{"formula": "RuCuAl", "sg": "F-43m", "case": "Au substituting for Ru, 1 in 8", "xc": "DFT-PBEsol", "calculated ε(lowest unoccupied) − ε(highest occupied) [eV]": 0.000}
{"formula": "ordered Sn0.0625Ge0.75Si0.1875", "sg": "P3m1, no. 156", "case": "neutral Ge monovacancy (site 5 of 12), supercell of 64 atoms", "xc": "DFT-HSE06", "remark": "doubtful: the moment doesn't fit the electron count, so bands are partly filled on this k-mesh", "calculated ε(lowest unoccupied) − ε(highest occupied) [eV]": 0.000, "net magnetic moment of the simulation cell (spin only) [μ_B]": 1.5, "largest on-site spin moment [μ_B]": 0.246}
{"formula": "YSc6InN8", "sg": "R3m", "xc": "DFT-PBEsol", "calculated ε(lowest unoccupied) − ε(highest occupied) [eV]": 0.150}
{"formula": "PbHgO3", "sg": "R-3, no. 148", "xc": "DFT (LDA)", "calculated ε(lowest unoccupied) − ε(highest occupied) [eV]": 0.000}
{"formula": "wurtzite-derived Mg2PN3", "case": "P-site Co, 1 out of 6", "xc": "DSH", "calculated ε(lowest unoccupied) − ε(highest occupied) [eV]": 3.380}
{"formula": "SiGeO4", "sg": "Cmmm", "case": "V substituting for Si, 1 in 4", "xc": "DFT-HSE06", "calculated ε(lowest unoccupied) − ε(highest occupied) [eV]": 3.075, "net magnetic moment of the simulation cell (spin only) [μ_B]": 1, "largest on-site spin moment [μ_B]": 0.999}
{"formula": "Si3Ge2Sn", "sg": "Pmm2, no. 25", "case": "neutral Si monovacancy (site 3 of 6), supercell of 24 atoms", "xc": "DFT-HSE06", "calculated ε(lowest unoccupied) − ε(highest occupied) [eV]": 0.000}
{"formula": "Ba2CoReO6", "sg": "Fm-3m", "xc": "vdW-DF2", "remark": "not the ground state", "calculated ε(lowest unoccupied) − ε(highest occupied) [eV]": 0.121}
{"formula": "Cu2UP2O10", "sg": "C2/m, no. 12", "xc": "DFT-HSE06", "calculated ε(lowest unoccupied) − ε(highest occupied) [eV]": 3.823, "largest on-site spin moment [μ_B]": 0.778}
{"formula": "Zn4Cd3Te7", "sg": "R3m, no. 160", "case": "Zn-site Ga (site 4 of 4), doped with 8.33% gallium", "xc": "DFT-HSE06", "calculated ε(lowest unoccupied) − ε(highest occupied) [eV]": 0.000}
{"formula": "Bi5SbSe2Te7", "sg": "P1, no. 1", "case": "neutral Bi self-interstitial, supercell of 30 atoms", "xc": "rVV10", "calculated ε(lowest unoccupied) − ε(highest occupied) [eV]": 0.000}
{"formula": "Hf3PtS8", "sg": "C2/m", "case": "As substituting for S (site 3 of 4), 1 in 24", "xc": "HSE06+D3(BJ)", "calculated ε(lowest unoccupied) − ε(highest occupied) [eV]": 0.806, "net magnetic moment of the simulation cell (spin only) [μ_B]": 1, "largest on-site spin moment [μ_B]": 0.409}
{"formula": "Ga4NP3", "sg": "P3m1, no. 156", "xc": "DFT-HSE06", "remark": "doubtful: the k-mesh, or the interpolation on it, may be too coarse", "calculated ε(lowest unoccupied) − ε(highest occupied) [eV]": 0.151}
{"formula": "MgLi2Cl4", "sg": "Cmmm, no. 65", "case": "Mg-site Sb, 1 out of 4", "xc": "PBE0-1/3", "calculated ε(lowest unoccupied) − ε(highest occupied) [eV]": 3.139, "net magnetic moment of the simulation cell (spin only) [μ_B]": 1, "largest on-site spin moment [μ_B]": 0.616}
{"formula": "SrGe2", "sg": "R-3m, no. 166", "case": "Ge-site Sn (site 1 of 2), 1 out of 16", "xc": "DFT-HSE06", "calculated ε(lowest unoccupied) − ε(highest occupied) [eV]": 0.000}
{"formula": "Sn3PbTe4", "sg": "Cmmm, no. 65", "case": "neutral Te antisite on the Sn site (site 2 of 2), supercell of 32 atoms", "xc": "SOGGA", "calculated ε(lowest unoccupied) − ε(highest occupied) [eV]": 0.000}
{"formula": "Ta5S8", "case": "Ta-site Nb (site 1 of 3) in a sheet, 1 out of 10", "xc": "vdW-DF2", "calculated ε(lowest unoccupied) − ε(highest occupied) [eV]": 0.000}
{"formula": "InCdBr3", "sg": "Pnma", "case": "Te substituting for Br (2-fold site), 1 in 24", "xc": "revPBE0", "calculated ε(lowest unoccupied) − ε(highest occupied) [eV]": 1.923, "net magnetic moment of the simulation cell (spin only) [μ_B]": 1, "largest on-site spin moment [μ_B]": 0.309}
{"formula": "eulytine (Bi4Si3O12)", "case": "Si-site Re, 1 out of 6", "xc": "DFT-HSE06", "calculated ε(lowest unoccupied) − ε(highest occupied) [eV]": 2.079, "net magnetic moment of the simulation cell (spin only) [μ_B]": 1, "largest on-site spin moment [μ_B]": 0.811}
{"formula": "Mo2S2SeTe", "sg": "P-6m2, no. 187", "case": "Se-site Br, 1 out of 6", "xc": "r2SCAN+D3(BJ)", "calculated ε(lowest unoccupied) − ε(highest occupied) [eV]": 0.000, "calculated max. energy gap near E_F [eV]": 0.213}
{"formula": "InN", "sg": "F-43m", "case": "Cl substituting for N, 1 in 16", "xc": "DFT-HSE06", "calculated ε(lowest unoccupied) − ε(highest occupied) [eV]": 0.000}
{"formula": "Al4In3As4Sb3", "sg": "Cm, no. 8", "xc": "vdW-DF-cx", "calculated ε(lowest unoccupied) − ε(highest occupied) [eV]": 0.000}
{"formula": "Al2B6N5P3", "sg": "P3m1, no. 156", "xc": "DFT (LDA)", "calculated ε(lowest unoccupied) − ε(highest occupied) [eV]": 0.185}
{"formula": "Mg2CaS3", "sg": "P-3m1, no. 164", "case": "neutral Cu at an interstitial site, supercell of 24 atoms", "xc": "DD-r2SCANH", "calculated ε(lowest unoccupied) − ε(highest occupied) [eV]": 0.000}
{"formula": "Zn3CdSe2Te2", "sg": "P3m1, no. 156", "case": "Te-site Sb (next to 3 Cd and 1 Zn), doped with 12.5% antimony", "xc": "DFT (LDA)", "remark": "doubtful: the moment doesn't fit the electron count, so bands are partly filled on this k-mesh", "calculated ε(lowest unoccupied) − ε(highest occupied) [eV]": 0.000}
{"formula": "Sn2Ge3Se2Te3", "sg": "R3m, no. 160", "xc": "DFT-PBEsol", "calculated ε(lowest unoccupied) − ε(highest occupied) [eV]": 0.199, "calculated max. energy gap near E_F [eV]": 0.263}
{"formula": "NbSe2Cl2", "sg": "P-1, no. 2", "case": "Nb-site Ti, 1 out of 6", "xc": "DFT (LDA)", "calculated ε(lowest unoccupied) − ε(highest occupied) [eV]": 0.234}
{"formula": "RbCl3", "sg": "P-1, no. 2", "case": "Cl-site Se (site 2 of 3), 1 out of 18", "xc": "DFT-PBEsol", "calculated ε(lowest unoccupied) − ε(highest occupied) [eV]": 0.424}
{"formula": "In6P3AsSb2", "sg": "Pm, no. 6", "case": "neutral As antisite on the In site (site 4 of 6), supercell of 24 atoms", "xc": "sX-LDA", "calculated ε(lowest unoccupied) − ε(highest occupied) [eV]": 0.000}
{"formula": "PdHfSi", "sg": "Pnma, no. 62", "case": "neutral Hf monovacancy, supercell of 24 atoms", "xc": "DFT-r2SCAN", "calculated ε(lowest unoccupied) − ε(highest occupied) [eV]": 0.000}
{"formula": "Li3ScB2O6", "sg": "P21/c", "case": "As substituting for O (site 3 of 3), 1 in 24", "xc": "DD-RSH-CAM", "calculated ε(lowest unoccupied) − ε(highest occupied) [eV]": 3.302, "net magnetic moment of the simulation cell (spin only) [μ_B]": 1, "largest on-site spin moment [μ_B]": 0.253}
{"formula": "ZnSO4", "sg": "Pnma, no. 62", "case": "O-site As (site 2 of 3), doped with 6.25% arsenic", "xc": "SCAN0", "calculated ε(lowest unoccupied) − ε(highest occupied) [eV]": 3.139, "net magnetic moment of the simulation cell (spin only) [μ_B]": 1, "largest on-site spin moment [μ_B]": 0.430}